Calculated properties

Within r²SCAN, PbFCl-type CaBrF (space group P4/nmm) is found to have a mass per unit volume of 3.71 g/cm3, an E_hull (compound itself excluded from the hull) of -24 meV/atom and a cohesive energy of 4.73 eV per atom.

Within r²SCAN, YCuSnS₃ (yttrium copper tin sulfide) (space group Cmcm) is found to have a mass per unit volume of 4.79 g/cm3, an E_hull (compound itself excluded from the hull) of 50 meV/atom and a cohesive energy of 4.54 eV per atom.

CaCoSi₂ (calcium cobalt silicide) (space group Cmcm) was studied in GGA-PBEsol, where its formation energy equals -0.59 eV per atom.

Within r²SCAN, KW₃O₉ (potassium tungsten oxide) (space group P6/mmm) is found to have a root-mean-square band velocity at E_F of 8.06 10⁵ m/s.